DFT results

According to ωB97X-D3(BJ), gaseous TiCp(NH2)3⁻ (doublet, anion of: triamido(cyclopentadienyl)titanium) has a Hirshfeld charge on the Ti atom of 0.31 e, a Hirshfeld charge on the cyclopentadienyl ligand of -0.36 e, a least positive Hirshfeld charge on one amido ligand of -0.33 e, a most positive Hirshfeld charge on one amido ligand of -0.30 e, a Hirshfeld spin population on the Ti atom of 0.87 and a Hirshfeld spin population on the cyclopentadienyl ligand of 0.05.
At the PBE0-D3(BJ)//ωB97X-D3(BJ) level, the gas-phase ion-pair formation e⁻ + ZrF4(thf) → ZrF4⁻ + THF⁺ + e⁻ (thf: tetrahydrofuran) (remark: not checked against measurements) shows a thermochemical threshold energy at 0 K of 9.41 eV.
According to LAK on r2SCAN geometries, an O atom (bonded to 2 Ga and 1 Zn; 2.72 Å from the defect) at interstitial H (charge -1; as H on metal; nearest metals Ga at 1.6 Å, Ga at 2.9 Å, Ga at 3.1 Å, In at 3.2 Å and In at 3.2 Å) in In-Ga-Zn oxide (amorphous, 1:4:1 metal atomic ratio) (remark: such values missed their lab check; a learned potential made the glass; usually not the lowest form at this charge; includes a lasting rearrangement of the glass) has a quadrupole coupling C_Q of ¹⁷O of 4.08 MHz.
According to PBEsol on r2SCAN geometries, the recoil ejection of SiCl from the surface of initially bare Si(100), with buckled dimers (p(2×2)), then modified (added Cl: 1.7 per nm²) (kick along the outward normal to the group SiCl as a whole, which has 3 Si-Si bonds to the surface and whose Si lies 1.93 Å below the highest atom, 1.18 nm² cell at 0 K) (remark: the same calculation in r2SCAN missed its lab check on differences between elements' cohesive energies) has a frozen-atom removal energy (to take neutral SiCl far away with every atom frozen) of 5.87 eV.
At the rev-vdW-DF2 level, the surface reaction CH3CHCH2* → CH3CCH2* + H* on the Ni-terminated δ-Ni2Si(100) surface (axes b < a < c) (remark: not checked against measurements) shows a reaction energy (each species adsorbed separately) of 0.60 eV.
According to ωB97M-V//r2SCAN+rVV10, the reaction O-H* + SiH2(NHtBu)2 → O-SiH2(NHtBu)* + tBuNH2 (first ligand exchange) on α-cristobalite SiO2(101) with 4.9 single silanols per nm² (1.63 nm² cell) (remark: r2SCAN+rVV10 missed its lab check on barriers) has an activation barrier (from the adsorbed state) of 0.39 eV, a transition-state energy (relative to the separated reactants) of -0.73 eV, a reverse barrier (from the adsorbed products) of 0.96 eV and an overall barrier (largest rise from any state to a later one, desorption included) of 0.52 eV.
At the r2SCAN on r2SCAN+rVV10 geometries level, the 6-cation-layer brookite TiO2(001) slab in vacuum (indexed on a 9.2 × 5.4 × 5.1 Å cell, with 1 NH3 taken up on each face per 50 Å² cell) (remark: not checked against measurements; sensitive to the arrangement of H) shows a magnitude of the difference between its faces' vacuum levels of 0.00 eV.
At the scalar-relativistic r2SCAN level, an isolated pair of neutral Nb and Rh atoms (lowest electronic state found, spin-unrestricted) shows an expectation value of S² (1.3 Å apart) of 2.01, an expectation value of S² (1.4 Å apart) of 2.01, an expectation value of S² (1.5 Å apart) of 2.02, an expectation value of S² (1.6 Å apart) of 2.28, an expectation value of S² (1.8 Å apart) of 2.23 and an expectation value of S² (2 Å apart) of 2.29.
At the r2SCAN with half a core hole level, an O atom (of a hydroxyl; neighbours Ga at 1.97 Å (which has 5 O), Zn at 2.10 Å (4 O), Zn at 2.21 Å (4 O); H at 0.971 Å; 0.97 Å from the defect) at interstitial H (charge +1; as a hydroxyl; nearest metals Ga at 2.3 Å, Zn at 2.4 Å, Zn at 2.5 Å, Zn at 2.6 Å and In at 3.1 Å) in amorphous In-Ga-Zn oxide (In:Ga:Zn = 1:1:2) (1 eV broadening, energy scale calibrated to ZnO's measured peak) (remark: not checked against measurements; a learned potential made the glass) shows a peak cross-section of the O K-edge absorption (1st of 3 peaks) of 1.47 Mb, a peak cross-section of the O K-edge absorption (2nd of 3 peaks) of 1.02 Mb and a peak cross-section of the O K-edge absorption (3rd of 3 peaks) of 0.96 Mb.
At the scalar-relativistic LDA level, an isolated P⁰–La⁰ atom pair (lowest electronic state found, classical scattering by the repulsive part of the potential, by centre-of-mass energy) (remark: not checked against measurements) shows a momentum-transfer cross section (at 100 eV) of 4.51 Å², a momentum-transfer cross section (at 300 eV) of 2.67 Å², a momentum-transfer cross section (at 1000 eV) of 1.31 Å² and a momentum-transfer cross section (at 3000 eV) of 0.629 Å².
According to rev-vdW-DF2, CF adsorbed on bare RuAl(110) (coverage 1.00 per nm², intact) (remark: the same calculation in r2SCAN+rVV10 missed its lab check; at best metastable, as a reacted form is lower in r2SCAN+rVV10) has an adsorption energy (negative if bound) of -5.23 eV.
According to PBEsol, C atoms dispersed at random in the lattice interstices of cubic AlNi (Pm-3m) (2.8 per 100 lattice sites, begun on the site that a learned potential chose) (remark: the interstitials may not be on their most stable site; many interstitials left their starting site) has a root-mean-square displacement of the atoms from their lattice sites of 0.11 Å, a largest principal strain against the perfect crystal at equal volume (in any cell, uncertain by up to 2 points) of 0.7 %, a mean number of Al neighbors of an interstitial of 4 and a mean number of Ni neighbors of an interstitial of 2.
At the PBEsol ΔSCF on r2SCAN+rVV10 geometries level, a C atom (bonded to H, 2 C and Mg; one of 4 alike) of intact adsorbed MgCp2 on bare (10-10) face of AlN (coverage 1.08 per nm²) (remark: not checked against measurements; partly dissociated, with a bond stretched by over 18%) shows a core-level C 1s binding-energy shift (relative to C bonded to H, 2 C and Mg in gaseous MgCp2) of -0.19 eV.
At the optB88-vdW//rev-vdW-DF2 level, SiI4(ads) → SiI3(ads) + I(ads) on Si-terminated NiSi2(111) (remark: the same calculation in rev-vdW-DF2 missed its lab check) shows an energy of the transition state relative to the gas-phase reactant of -1.06 eV.
According to rev-vdW-DF2, the reaction Ti(N(CH3)2)(Cp)* → Ti(Cp)* + N(CH3)2* on N/Ti-terminated TiN(100) (remark: this method missed its lab check; the saddle has no imaginary mode on a rigid slab) has an activation barrier from the adsorbed reactant of 1.81 eV.
According to PBE0-D3(BJ)//ωB97X-D3(BJ), the Cl⁻ + SiHCl⁺ ion-pair channel of gas-phase SiHCl2 under electron impact (remark: not checked against measurements) has a thermochemical threshold energy at 0 K of 9.00 eV.
According to rev-vdW-DF2, the splitting of surface-bound Mo(OH)Cl4 into surface-bound MoOCl4 and one hydrogen adatom on the (001) face of beta-Mo2N terminated by molybdenum and nitrogen has a O-H distance in the transition state (breaking bond) of 1.31 Å, a magnitude of the transition state's imaginary frequency (rigid slab) of 1510 cm-1, a net Bader charge on the adsorbate in the transition state of -1.46 e and a zero-point correction to the forward barrier of -0.20 eV.
According to RPBE, a C dangling bond (backed by three Si) near the interface of SiO2 on the polar faces of 4H-SiC (0.8 Å into the 4H-SiC from interface 2, the C face, (000-1), of 4H-SiC against SiO2, total charge 0, reaction: C• + H2 → C-H + H) (remark: one path at one site in one model; the H2 is bound to the site; the released atom ends up bonded, not free; the start is hardly a minimum; the same calculation in HSE06 missed its lab check) has an energy of the initial state relative to the neutral dangling bond alone and H2 in the gas of 1.52 eV.
According to r2SCAN, Ga on Zn's site next to Na on Zn's site in wurtzite ZnO (P63mc) (charge 0, atom: O with 1 Ga at 1.83 Å, 2 Zn at 1.97 to 1.98 Å and 1 Na at 2.21 Å, 1.8 Å from the defect) has a Bader charge of O (ground state) of -1.30 e and a change in the Bader charge of O (from the perfect crystal) of -0.03 e.
According to r2SCAN-D4//ωB97X-D3(BJ), gaseous CoBr (name: cobalt monobromide) (remark: not checked against measurements; not a one-electron transition, so may not be a spectrum's first strong band) has a vertical ionization energy of 8.56 eV.
According to r2SCAN, hydrogen–vacancy complex (one H in V_O) in low-density amorphous InGaZnO4 with ρ = 5.53 g/cm³ (charge -1, with H bonded to Ga at 1.56 Å, In at 2.31 Å, and 2.58 Å from the nearest O) (remark: a learned potential made the glass; this method's wavenumbers just missed their lab check) has a highest harmonic wavenumber of H of 1933 cm-1 and a Bader charge of H of -0.42 e.
According to RPBE//rev-vdW-DF2, the reaction Rh(CH2CHCH2)* + O* → Rh(CH2CHCH)* + OH* on Rh(211) has an activation barrier from the separately adsorbed reactants of 1.35 eV.
According to r2SCAN-D4//ωB97X-D3(BJ), gaseous RuO2H2 (name: dihydridodioxoruthenium) (remark: not checked against measurements) has an adiabatic ionization energy (the cation is rearranged) of 10.15 eV, a vertical electron affinity of 1.37 eV, an adiabatic electron affinity of 2.00 eV and an anion vertical detachment energy of 2.19 eV.
At the r2SCAN level, the (01-12) surface of Al2O3 (R-3c) (corundum-type structure, 17.4 Å slab, relaxed in the 1×1 cell, cut between atomic planes 1.35 Å apart, with O outermost on both sides, for the O atom 2.13 Å below the outermost atom) shows an outward displacement from the bulk site of -0.05 Å, a lateral displacement from the bulk site of 0.03 Å, a Bader charge of -1.68 e and a shortest O-Al distance of 1.823 Å.
According to B2GP-PLYP-D3(BJ)//ωB97X-D3(BJ), the gas-phase ionizing electron–Al(OAc)2 collision yielding Al(OAc) + OAc⁺ + 2e (fragment ion rearranged) (remark: not checked against measurements) has a thermochemical threshold energy at 0 K of 11.49 eV.
According to HSE06 on r2SCAN+rVV10 geometries, a 4-layer stack of GaSe in AbbA BccB CaaC AbbA stacking (sites lettered from the bottom, anions in capitals) (remark: not checked against measurements) has a calculated band gap of 2.12 eV.
At the r2SCAN level, Zr on B's site in cubic BAs (F-43m) (charge +1, Zr relaxed off the site) shows a distance from Zr to As (the 3 nearest As among the neighbors of Zr and of its starting site) of 2.43 Å, a stretching force constant between Zr and As (the 3 nearest As among the neighbors of Zr and of its starting site) of 15.6 eV/Å², a distance from Zr to B (the 3 nearest B among the neighbors of Zr and of its starting site) of 2.68 Å, a stretching force constant between Zr and B (the 3 nearest B among the neighbors of Zr and of its starting site) of 1.7 eV/Å², a distance from Zr to As (the 4th nearest As among the neighbors of Zr and of its starting site) of 2.88 Å and a stretching force constant between Zr and As (the 4th nearest As among the neighbors of Zr and of its starting site) of 2.9 eV/Å².
According to scalar-relativistic r2SCAN, an isolated Y⁰–Lu⁰ atom pair (lowest electronic state found) has a highest occupied orbital energy (0.35 Å apart) of -3.63 eV, a highest occupied orbital energy (0.4 Å apart) of -4.23 eV, a highest occupied orbital energy (0.45 Å apart) of -4.43 eV, a highest occupied orbital energy (0.5 Å apart) of -4.76 eV, a highest occupied orbital energy (0.6 Å apart) of -4.69 eV and a highest occupied orbital energy (0.7 Å apart) of -4.75 eV.
At the PBE0-D3(BJ)//ωB97X-D3(BJ) level, electron-impact polar dissociation of Si(NCO) gas to NCO⁻ + Si⁺ (remark: not checked against measurements) shows a thermochemical threshold energy at 0 K of 9.48 eV.
At the harmonic transition-state theory on RPBE//rev-vdW-DF2 level, the reaction RuHCl(CO)3* + H* → RuCl(CO)3* + H2* on Ru(0001) (remark: a ligand is bound by another atom than usual; only an estimate, as no saddle converged) shows a log10 of the forward rate constant in s⁻¹ (200 °C, per site at unit coverages) of 7.0, a log10 of the forward rate constant in s⁻¹ (300 °C, per site at unit coverages) of 8.5 and a log10 of the forward rate constant in s⁻¹ (400 °C, per site at unit coverages) of 9.5.
According to r2SCAN+rVV10, one Ag atom on free-standing pristine monolayer 1T-PtS2 (where it lands) (remark: the spin state depends on the k-mesh) has a Hirshfeld moment of Ag of 0.14 μB and a net spin moment of 1 μB.
At the PBEsol + Landauer transport level, the (10-12) twin boundary of TaN with the WC structure (remark: the same calculation in r2SCAN missed its lab check on pure metals' clean boundaries; sensitive to the cell, as the crystal has few channels) shows a specific resistance of 195 fΩ m², a mean electron reflection probability of 87.5 % and a Landauer conductance per area of 0.004490 ×10¹⁵ S/m².